DFT results

Task: estimate the DFT-PBEsol result for a (001) slab of cristobalite-type GeO2 (P41212) (5.4-Å-thick slab).
Answer: VBM depth below vacuum 8.09 eV